Simulation summary

At the r2SCAN level, tetragonal CoAu<sub>3</sub> (P4/mmm) (remark: not the ground state; doubtful) shows an average Fermi velocity of 7.573 10⁵ m/s.
At the SCAN level, Ru2SiP (P4/mmm) (remark: doubtful) shows an average Fermi velocity of 5.294 10⁵ m/s.
At the WC level, tetragonal HfTiMoAu (P4mm) shows an average Fermi velocity of 3.811 10⁵ m/s.
At the PBEsol level, L12 Ni<sub>3</sub>Pd (Pm-3m) (remark: doubtful) shows an average Fermi velocity of 2.371 10⁵ m/s.
At the r2SCAN level, tetragonal TaAu (P4/nmm) (remark: doubtful) shows an average Fermi velocity of 5.512 10⁵ m/s.
At the PBEsol level, orthorhombic W<sub>2</sub>RuNi (Pmm2) (under uniaxial strain of +2% in the [001] direction, other dimensions fixed) shows an average Fermi velocity of 3.427 10⁵ m/s, a strain energy per atom of 7.706 meV/atom and a σ<sub>uniaxial</sub> (tensile > 0) of 8.746 GPa.
According to SG4, cubic V<sub>2</sub>MoIr (Fm-3m) (remark: doubtful) has an average Fermi velocity of 3.022 10⁵ m/s.
According to rev-vdW-DF2, cubic Al<sub>3</sub>Y (Pm-3m) (lattice fixed to that of Mg<sub>3</sub>Y) (remark: doubtful) has an average Fermi velocity of 5.477 10⁵ m/s.